crystal & space group & theory & remark & result \\
\hline
Sc2InN & P63/mmc & DFT-PBEsol & - & density of states within about 0.2 eV of the Fermi energy 0.542 states/eV per atom; Hill-averaged shear modulus GH 74.28 GPa; E_Hill 181.5 GPa; c11 220.2 GPa; c12 62.95 GPa; c13 49.24 GPa \\
Gd2ScInO & P4/mmm & PBEsol+U & not the ground state & volume 20.5 Å³/atom \\